Simulation summary

Crystal & Symmetry & Functional & Result \\
\hline
orthorhombic manganese(II) tetraborate (MnB₄O₇) & Cmcm & r2SCAN+U & mean Bader basin volume (Mn) 10.2 Å³; mean Bader basin volume (B) 1.2 Å³; mean Bader basin volume (O) 11.3 Å³ \\
monoclinic MnInBr₂Cl & P2₁/m & r2SCAN+U+rVV10 & magnetic moment 0.00 μB/atom \\
orthorhombic intermetallic La₄IrPt₃ & Pmm2 & r²SCAN & bulk modulus 92 GPa \\
LiMg4Ru2H13 & P63/mmc & r²SCAN & bulk modulus 67 GPa \\
orthorhombic intermetallic Ca₃La₃Au₄ & Amm2 & r²SCAN & interband ε2 (3 eV) 3.3; interband ε2 (5 eV) 6.7 \\
Pd9Bi2Sb & P4/mmm & r²SCAN & absorption of a small sphere in water (400 to 700 nm) 14 μm²/μm³; absorption of a small sphere in water (700 to 1350 nm) 4.2 μm²/μm³ \\
monoclinic Y₅CS₅ & C2/m & r²SCAN & nearest neighbours (Y–C) 2.52 Å; nearest neighbours (Y–S) 2.66 Å \\
monoclinic CsCoCrCl₆ (cesium cobalt chromium chloride) & C2 & HSE & calculated least direct gap 3.89 eV \\